{"compound": "Ca5Sc3", "space_group": "Cmmm", "method": "DFT-PBEsol", "cell volume per atom [Å3/atom]": 32.2}
{"compound": "LuScO2", "space_group": "#166", "system": "(11-20) face, 5.2 Å film", "method": "sX-LDA", "calculated energy gap [eV]": 0.00}
{"compound": "Ni2Se3", "space_group": "#167", "system": "point defect Se_i^{0}, 30-atom cell", "method": "DFT-r2SCAN", "electronic density of states near the Fermi level (within about 0.4 eV) [states/eV per atom]": 0.600}
{"compound": "silicon monotelluride (SiTe)", "space_group": "#166", "system": "2D sheet, 3 layers", "method": "r2SCAN+rVV10", "electronic density of states near the Fermi level (within about 0.2 eV) [states/eV per atom]": 0.103}
{"compound": "Pb4Se3Te", "space_group": "#123", "system": "(110) face, 6.2 Å film", "method": "DFT-PBEsol", "electron affinity (EA) [eV]": 3.42}
{"compound": "MgCd2S2Se", "space_group": "#44", "system": "(100) face, 10.4 Å film", "method": "mTASK", "VBM depth below vacuum [eV]": 6.27}
{"compound": "hafnium disulphide (HfS2)", "space_group": "#166", "system": "2D sheet, 4 layers", "method": "HSE06+D3", "VBM depth below vacuum [eV]": 6.99}
{"compound": "Cs5HF4", "space_group": "#87", "method": "HSE12s", "calculated minimum vertical band gap [eV]": 4.748}
{"compound": "La3Pt8Zn", "space_group": "Cm", "system": "neutral Pt-on-La antisite (next to 1 La, 12 Pt and 3 Zn), 36-atom cell", "method": "DFT-HSE06", "electronic density of states near the Fermi level (within about 0.4 eV) [states/eV per atom]": 0.386}
{"compound": "TaAlCoCu3", "space_group": "#160", "method": "DFT-PBEsol", "electronic density of states near the Fermi level (within about 0.4 eV) [states/eV per atom]": 0.500}
{"compound": "Pt3TaTeSe7", "space_group": "#6", "method": "vdW-DF3-opt2", "electronic density of states near the Fermi level (within about 0.4 eV) [states/eV per atom]": 0.376}
{"compound": "Sc2Mn2CSi2", "space_group": "#139", "system": "(100) face, 3.8 Å film", "method": "DFT-HSE06", "calculated energy gap [eV]": 0.00}
{"compound": "Ba2CdAs2", "space_group": "#72", "method": "DFT-HSE06", "formation enthalpy [eV per atom]": -1.06}
{"compound": "TiW2", "space_group": "#139", "method": "DFT-r2SCAN", "formation enthalpy [eV per atom]": -0.03}
{"compound": "SbS2", "space_group": "C2/m", "system": "sheet, 1 layer", "method": "evGW0@PBEsol", "calculated minimum vertical band gap [eV]": 2.926}
{"compound": "LiY", "space_group": "#65", "method": "HSE03", "electronic density of states near the Fermi level (within about 0.4 eV) [states/eV per atom]": 1.020}
{"compound": "CoV", "space_group": "#221", "system": "(110) face, 10.1 Å film", "method": "MEAM (force field)", "specific surface energy [J m⁻²]": 2.34}
{"compound": "Ta8Au", "space_group": "I4/mmm", "system": "(001) surface, 5.1 Å film", "method": "EAM (force field)", "specific surface energy [J m⁻²]": 2.11}
{"compound": "BaNi2Ga2", "space_group": "#139", "system": "point defect Va_Ni^{0}, 25-atom cell", "method": "DFT-HSE06", "electronic density of states near the Fermi level (within about 0.4 eV) [states/eV per atom]": 0.507}
{"compound": "YScRhPt", "space_group": "#99", "system": "(110) face, 9.4 Å film", "method": "DFT-r2SCAN", "E_vac − E_F [eV]": 3.62}
{"compound": "Ta2Ti3WMo10", "space_group": "Pmmm", "method": "DFT-PBEsol", "cell volume per atom [Å3/atom]": 15.5}
{"compound": "Ti2Rh3Cu", "system": "thin (10-10)-oriented layer, about 7 Å thick ({211} on the underlying cubic axes), with Ag for the outermost Cu", "method": "HSEsol", "E_vac − E_F [eV]": 4.09}
{"compound": "LaCoSnN", "space_group": "#129", "method": "DFT-r2SCAN", "electronic density of states near the Fermi level (within about 0.4 eV) [states/eV per atom]": 0.446, "spin polarization near E_F [%]": -27.75, "maximum site-projected spin moment [Bohr magnetons]": 1.373}
{"compound": "CoPd4Ni3", "space_group": "#156", "system": "(11-20) face, 3.9 Å film", "method": "PET-OMat-S (machine-learned potential)", "specific surface energy [J m⁻²]": 1.73}
{"compound": "ScInO3", "space_group": "#146", "system": "point defect H_O (site 2 of 2), 1 in 24", "method": "DFT-r2SCAN", "M_tot per cell [Bohr magnetons]": 1, "maximum site-projected spin moment [Bohr magnetons]": 0.169}
{"compound": "TaCrGe", "space_group": "P-62m", "system": "(10-10) surface, 5.8 Å film", "method": "DFT-HSE06", "remark": "doubtful: it includes the strain energy of another functional's geometry", "specific surface energy [J m⁻²]": 1.79}
{"compound": "Cs2RbKCd4P4", "space_group": "C2/m", "method": "N12-SX", "remark": "doubtful: it includes the strain energy of another functional's geometry", "mixing energy relative to CsKCd2P2 and CsRbCd2P2 in the P-3m1 structure [meV atom⁻¹]": 2.328}
{"compound": "La2NiCdSb4", "space_group": "P-4m2", "system": "neutral Ni-on-Cd antisite, 32-atom cell", "method": "DFT-r2SCAN", "electronic density of states near the Fermi level (within about 0.4 eV) [states/eV per atom]": 0.557}
{"compound": "IrPdCo2Si2", "space_group": "#99", "method": "DFT-PBEsol", "transverse wave speed c_T in a polycrystalline solid [km s⁻¹]": 2.740, "Debye characteristic temperature from elastic data [K]": 398.4}
{"compound": "Pt5SSe5Te4", "space_group": "#156", "system": "point defect As_Se (site 4 of 5), 1 in 15", "method": "r2SCAN+D3(BJ)", "cell length a [Å]": 3.845, "c [Å]": 25.85, "⟨d⟩ from the doped site to its 3 NNs [Å]": 2.528, "atomic volume change ΔΩ/Ω_0 [%]": -0.195}
{"compound": "1T-titanium(IV) sulfide", "system": "point defect Mo_Ti, 1 in 9", "method": "PBEsol+DMFT", "long-time d-shell moment in the paramagnet (maximum over sites) [Bohr magnetons]": 1.214, "maximum short-time (τ = 0) d-shell moment [Bohr magnetons]": 2.065}
{"compound": "Zr2Ti2PdAu", "space_group": "#119", "method": "optB86b-vdW", "electronic density of states near the Fermi level (within about 0.4 eV) [states/eV per atom]": 0.785}